Calculated properties

Nb11WB12O (space group Amm2, #38) (no spin) was studied in DFT (r2SCAN), where its volume per atom equals 11.2 Å³ per atom.

Within DFT (r2SCAN), Ti5AlGeSi8 (space group P-1, #2) is found to have a formation energy per atom of -0.48 eV/atom.

Ag3VS4 (space group P-43n, #218) was studied in r2SCAN+rVV10, where its lowest antisite pair formation energy equals 2.56 eV.

TaMnCoAl (space group F-43m, #216) was studied in DFT (r2SCAN), where its volume per atom equals 12.8 Å³ per atom.

Within DFT (r2SCAN), CaNiGe (space group P4/nmm, #129) is found to have a calculated bandgap energy of 0.00 eV.

Within DFT (r2SCAN), Ba2Ti5O9 (space group P4/mmm, #123) is found to have a volume per atom of 12.3 Å³ per atom.

Within r2SCAN0, Ba26HfCO26 (space group Fm-3m) is found to have a formation energy per atom of -2.64 eV/atom.

Within DFT (r2SCAN), CsDyO2(0001) (space group P6_3/mmc, #194) (remark: 4f levels left out) is found to have an ionization potential (semilocal DFT) of 1.97 eV and a χ (semilocal DFT) of -1.34 eV.